ωB97M-V//ωB97X-D3(BJ) predicts that the gas-phase dissociation ZnEt2(OMe2) → ZnEt(OMe2) + C2H5 (remark: not checked against measurements) has a bond dissociation energy at 0 K of 2.93 eV. r²SCAN+rVV10 predicts that Au on B's site in h-BN [P63/mmc] (remark: the spin is unsure) has a local moment on the Au atom (charge -1, in its PAW sphere) of 0.20 μB. hybrid DFT (HSE06) predicts that Pca2_1 HfO2:W with 6.25% W and 3.12% charge-compensating vacancies, both on the cation sublattice (zero external stress, one Hf29W2O64 SQS supercell, one domain, index 1 for the long axis and 3 for the polar axis, pointing along P relative to fluorite) (remark: not checked against measurements) has a piezoelectric constant d33 of -4.3 pm/V, a piezoelectric constant d31 of -17.4 pm/V, a piezoelectric constant d32 of -3.1 pm/V, a piezoelectric constant d15 of -8.4 pm/V, a piezoelectric constant d24 of 1.2 pm/V and a piezoelectric constant d33,f of a clamped film (along c) of -7.09 pm/V. HSE06 on r²SCAN+rVV10 geometries gives polar orthorhombic (Pca21) ZrO2 with Ce on 18.8% of the cation sites (stress-free, single Zr26Ce6O64 special quasirandom structure, collective polarization reversal through the nonpolar tetragonal intermediate) (remark: not checked against measurements) a switching barrier of 10.7 meV per formula unit. scalar-relativistic r²SCAN gives a neutral Mg atom interacting with a neutral Ti atom in vacuum (lowest electronic state found, positive when Ti carries the partial positive charge) a dipole moment (0.15 Å apart) of -1.60 D, a dipole moment (0.2 Å apart) of -1.80 D, a dipole moment (0.25 Å apart) of -1.68 D, a dipole moment (0.3 Å apart) of 4.96 D, a dipole moment (0.35 Å apart) of 2.89 D and a dipole moment (0.4 Å apart) of 2.39 D. r²SCAN+rVV10 gives (Mg, Ti)-codoped w-AlN with Mg on 25% and Ti on 25% of cation sites (fully relaxed, single Al24Mg12Ti12N48 SQS) (remark: this method missed its lab check) an electromechanical coupling kt² of 15.9 %. ωB97X-D3(BJ) predicts that gaseous SeH⁻ (singlet, anion of: selenium monohydride) has a Se-H distance of 1.470 Å. HSE06-D3(BJ)//r²SCAN+rVV10 with a ωB97M-V cluster correction predicts that the reaction SiH2* → Si* + H2(g) (elimination from an adsorbed fragment; the group's H leaves with one of its own H atoms) bridging the two atoms of one dimer (Ge and Ge) on H/Ge(001)-(2×1), H-covered everywhere but the reaction site (2.56 nm² surface cell) (remark: not checked against measurements) has a reaction energy (to the separated products) of 1.46 eV, a reaction energy (to the adsorbed products, before desorption) of 1.42 eV and a desorption energy of the gaseous product of 0.04 eV. scalar-relativistic LDA gives a neutral K atom interacting with a neutral Hg atom in vacuum (lowest state found, E(AB) − E(A) − E(B)) (remark: not checked against measurements) an interaction energy (0.7 Å apart) of 694.0 eV, an interaction energy (0.8 Å apart) of 415.8 eV, an interaction energy (0.9 Å apart) of 258.0 eV, an interaction energy (1 Å apart) of 165.8 eV, an interaction energy (1.1 Å apart) of 109.4 eV and an interaction energy (1.2 Å apart) of 73.37 eV. transition-state theory on rev-vdW-DF2//r²SCAN+rVV10 predicts that MoO2Cl2 adsorbed on a full inhibitor layer of bis(dimethylamino)dimethylsilane (bound by SiMe2(NMe2)2 + H* → SiC4H12N* + C2H7N; 1.8 per nm²), less one molecule per cell, on amorphous Al2O3 with 7.2×10¹⁴ OH/cm² (1.11 nm² supercell) (remark: not checked against measurements; one patch of a glass that a learned potential made; the slab has a lower form; with estimated vibrations) has a Arrhenius activation energy of molecular desorption (400 °C) of 1.21 eV, a log10 of the rate constant of molecular desorption in s⁻¹ (250 °C) of 6.1, a log10 of the rate constant of molecular desorption in s⁻¹ (400 °C) of 8.7 and a log10 of the rate constant of molecular desorption in s⁻¹ (550 °C) of 10.3. RPBE on r²SCAN geometries gives a cobalt substitutional on carbon in trigonal W2C [P-31m, No. 162] (lowest of the nonequivalent sites, elemental-reference or zero-vacancy-energy bounds for the rich limits, equilibrium with other compounds disregarded) (remark: not checked against measurements) a solution energy (W-rich, Co from bulk Co) of 3.24 eV and a solution energy (C-rich, Co from bulk Co) of 3.34 eV. ωB97M-V//ωB97X-D3(BJ) predicts that gaseous NiOF⁺ (quintet, cation of: fluorooxonickel) (remark: the triplet is spin-contaminated, so the true gap may differ much; a ground state's spin is unsure) has an electronic energy of the triplet relative to the quintet of 0.52 eV.